Calculations on monoclinic GaNiS2Cl [#9] with r2SCAN+rVV10 yield an enthalpy of formation of -0.86 eV atom⁻¹.
With r2SCAN+rVV10, we obtain for tetragonal Cs3ICl2 [#123] an enthalpy of formation of -2.14 eV atom⁻¹.
With DFT (r2SCAN), we obtain for OsIrSiP7 [Pc] an enthalpy of formation of -0.51 eV atom⁻¹.
Calculations on rhombohedral Cd2Li8As2Se3 [#166] with r2SCAN+rVV10 yield an enthalpy of formation of -1.06 eV atom⁻¹.
Calculations on tetragonal HgAg2SiTe4 [#111] with r2SCAN+rVV10 yield an enthalpy of formation of -0.06 eV atom⁻¹.
Calculations on orthorhombic ScLuCaO4 [#62] with PBE0 yield an enthalpy of formation of -3.51 eV atom⁻¹.
With hybrid DFT (HSE06), we obtain for orthorhombic Hf2Sc2O7 [#20] an enthalpy of formation of -3.53 eV atom⁻¹.
Calculations on monoclinic Nb2Hf4KN9 [#12] with revTPSS yield an enthalpy of formation of -1.30 eV atom⁻¹.
With DFT (r2SCAN), we obtain for PdBi2 [Pa-3] an enthalpy of formation of -0.19 eV atom⁻¹.
Calculations on tetragonal AgCaN [#139] with r2SCANh yield an enthalpy of formation of -0.44 eV atom⁻¹.
With r2SCAN+rVV10, we obtain for hexagonal V3Ca5O13 [#174] an enthalpy of formation of -3.07 eV atom⁻¹.
Calculations on In [P-6m2] with r2SCAN+rVV10 yield an enthalpy of formation of 0.04 eV atom⁻¹.
With DFT (r2SCAN), we obtain for rhombohedral Zr9Li17N17 [#160] an enthalpy of formation of -1.27 eV atom⁻¹.
With HSE06+D3, we obtain for triclinic Sn3SbI5Cl4 [#2] an enthalpy of formation of -0.70 eV atom⁻¹.
With DFT (r2SCAN), we obtain for monoclinic Cd2Cs2O3 [#11] an enthalpy of formation of -1.24 eV atom⁻¹.
With DFT (r2SCAN), we obtain for trigonal GeIrO2 [#147] an enthalpy of formation of -1.04 eV atom⁻¹.
With DFT (r2SCAN), we obtain for orthorhombic PbAg2P2 [#63] an enthalpy of formation of 0.06 eV atom⁻¹.
Calculations on cubic CoFeAs [#216] with DFT (r2SCAN) yield an enthalpy of formation of -0.15 eV atom⁻¹.
Calculations on triclinic W12CuY11O48 [#1] with r2SCAN+U yield an enthalpy of formation of -2.80 eV atom⁻¹.
With r2SCAN+rVV10, we obtain for fluorite-type HgF2 an enthalpy of formation of -1.65 eV atom⁻¹. Experiment gives it a formation enthalpy of -422.6 kJ/mol (cubic, 298 K).
Calculations on orthorhombic GaIr4Sc5 [#51] with DFT (r2SCAN) yield an enthalpy of formation of -1.03 eV atom⁻¹.
Calculations on monoclinic Cd5H2F12 [#12] with HSE06+D3 yield an enthalpy of formation of -2.14 eV atom⁻¹.
Calculations on monoclinic MnBiSbSe2S2 [#4] with r2SCAN+rVV10 yield an enthalpy of formation of -0.55 eV atom⁻¹.
Calculations on rhombohedral ZnBe8Cu2Pt [#160] with DFT (r2SCAN) yield an enthalpy of formation of -0.28 eV atom⁻¹.
With r2SCAN+D4, we obtain for tetragonal GeTe2 [#137] an enthalpy of formation of 0.00 eV atom⁻¹.
Calculations on tetragonal PdRh3Fe2 [#123] with DFT (r2SCAN) yield an enthalpy of formation of -0.08 eV atom⁻¹.
Calculations on monoclinic Ta3Ni5O12 [#9] with r2SCAN+U yield an enthalpy of formation of -2.15 eV atom⁻¹.
With r2SCAN+rVV10, we obtain for trigonal COSP7F35 [#156] an enthalpy of formation of -2.67 eV atom⁻¹.
Calculations on tetragonal Al4Co2Fe [#139] with DFT (r2SCAN) yield an enthalpy of formation of -0.33 eV atom⁻¹.
With DFT-PBEsol, we obtain for UZrN2 [R-3m] an enthalpy of formation of -1.67 eV atom⁻¹.
With r2SCAN+rVV10, we obtain for monoclinic In2Mg5Li2O9 [#8] an enthalpy of formation of -2.54 eV atom⁻¹.
With DFT (r2SCAN), we obtain for monoclinic IrNb2Te4 [#12] an enthalpy of formation of -0.37 eV atom⁻¹.